DFT results

Crystal	Symmetry	Case	Theory	Remark	Defect formation energy [eV]
GeSi$_{5}$	No. 119	neutral antisite silicon on the germanium sublattice, 30-atom supercell, Si-rich conditions	MS2	doubtful: it includes the strain energy of another functional's geometry	0.01
KInP$_{2}$S$_{7}$	No. 5	neutral sulfur-site vacancy (site 4 of 4), 33-atom supercell, elemental reference states	r²SCAN	doubtful: it includes the strain energy of another functional's geometry	0.93
NbWMoSi$_{6}$ (niobium tungsten molybdenum silicide)	No. 42	neutral interstitial boron, 27-atom supercell, elemental reference states	PBE	-	1.01
ordered Zr$_{0.5}$Ti$_{0.5}$N	No. 59	neutral nitrogen-site vacancy (next to 2 Ti and 4 Zr), 32-atom supercell, elemental reference states	PBEsol	doubtful: it includes the strain energy of another functional's geometry	3.31
CoNi$_{3}$Si$_{8}$ (cobalt nickel silicide)	No. 221	neutral nickel-site vacancy, 24-atom supercell, elemental reference states	MACE-MPA-0 (machine-learned potential)	-	2.51
GeAsSe	-	neutral arsenic-site vacancy in a sheet, 24-atom supercell, elemental reference states	PET-OMat-S (machine-learned potential)	-	1.29
rock salt ZrC	-	neutral carbon-site vacancy, 32-atom supercell, Zr-rich conditions	PET-OMat-S (machine-learned potential)	-	-0.67
ordered NbS$_{0.5}$Se$_{1.5}$	No. 156	neutral interstitial boron, 24-atom supercell, elemental reference states	PBE+D3(BJ)	-	0.52
KBa4Sb3O	I4/mcm	neutral O interstitial, 36-atom cell, from the pure elements	MACE-MPA-0 (machine-learned potential)	-	-2.50
SnGe4SiN8	C2/m	neutral Si-on-Ge antisite (6-fold site), 28-atom cell, from the pure elements	SevenNet-l3i5 (machine-learned potential)	-	-2.13
antifluorite Na$_{2}$Te	-	neutral tellurium interstitial, 24-atom supercell, Te-rich conditions	PBE+D3(BJ)	doubtful: it includes the strain energy of another functional's geometry	1.14
W2Mo2S5Se3	P3m1	neutral Se-on-S antisite (site 3 of 5), 36-atom cell, from the pure elements	PBE+D3(BJ)	-	0.56
Ca$_{3}$VCAs$_{2}$	No. 187	neutral antisite arsenic on the carbon sublattice, 28-atom supercell, elemental reference states	MACE-MPA-0 (machine-learned potential)	-	-2.21
Ni2CuAl3	P4mm	neutral Cu-on-Al antisite (next to 8 Al, 1 Cu and 5 Ni), 24-atom cell, from the pure elements	vdW-DF-cx	doubtful: it includes the strain energy of another functional's geometry	0.65
ScAl$_{2}$N$_{3}$ (scandium aluminum nitride)	No. 71	neutral interstitial hydrogen, 30-atom supercell, elemental reference states	r²SCAN	-	2.74
Hf$_{3}$Si$_{3}$N$_{8}$	No. 146	neutral silicon-site vacancy, 28-atom supercell, elemental reference states	PBEsol	doubtful	6.70
BaHfCCl	No. 160	neutral antisite chlorine on the carbon sublattice, 28-atom supercell, elemental reference states	MACE-MPA-0 (machine-learned potential)	-	-1.17
CuGaSSe	No. 24	neutral antisite gallium on the sulfur sublattice, 32-atom supercell, elemental reference states	PBEsol	-	2.61
Si$_{7}$Ge$_{6}$Sn	No. 8	neutral interstitial hydrogen, 42-atom supercell, elemental reference states	PBEsol	-	1.18
HfZrSi2O8	I-4m2	neutral O vacancy (site 1 of 2), 36-atom cell, from the pure elements	MACE-MPA-0+D3(BJ) (machine-learned potential)	-	5.84
In$_{2}$SiS	No. 160	neutral antisite indium on the silicon sublattice, 28-atom supercell, elemental reference states	LDA	-	0.49
A15 Zr$_{3}$Au	-	neutral gold-site vacancy, 32-atom supercell, Zr-rich conditions	PET-OMat-S (machine-learned potential)	-	2.24
ordered Sc$_{0.8}$Al$_{0.2}$N	No. 166	neutral nitrogen-site vacancy (site 2 of 3), 40-atom supercell, elemental reference states	PBE	-	3.51
Cu2As	P4/nmm	neutral As vacancy, 24-atom cell, Cu-rich	PET-OMat-S (machine-learned potential)	-	1.29
Al$_{4}$PAsSb$_{2}$	No. 1	neutral phosphorus-site vacancy, 32-atom supercell, elemental reference states	r²SCAN	doubtful: it includes the strain energy of another functional's geometry	4.25
CoNiSi$_{4}$ (cobalt nickel silicide)	No. 70	neutral nickel-site vacancy, 24-atom supercell, elemental reference states	PBE	-	2.50
YLuTa$_{2}$O$_{8}$ (yttrium lutetium tantalum oxide)	No. 5	neutral lutetium interstitial, 24-atom supercell, elemental reference states	PET-OMat-S (machine-learned potential)	-	3.22
CdPtF$_{6}$ (cadmium platinum fluoride)	No. 148	neutral fluorine-site vacancy, 32-atom supercell, elemental reference states	PBEsol	-	3.49
PbAl$_{2}$S$_{4}$ (lead aluminum sulfide)	No. 66	neutral interstitial fluorine, 28-atom supercell, elemental reference states	PBE	doubtful: it includes the strain energy of another functional's geometry	-1.39
Pb$_{2}$Sn$_{4}$Se$_{3}$Te$_{3}$	No. 10	neutral antisite selenium on the lead sublattice (next to 4 Se and 2 Te), 24-atom supercell, elemental reference states	LAK	-	1.96
GeSb2Se2Te2	-	neutral Te vacancy (3-fold site) in a sheet, 28-atom cell, from the pure elements	PBE	-	1.22
BaCaNb$_{2}$O$_{6}$ (barium calcium niobium oxide)	No. 38	neutral oxygen-site vacancy (6-fold site), 30-atom supercell, elemental reference states	PBE	-	6.16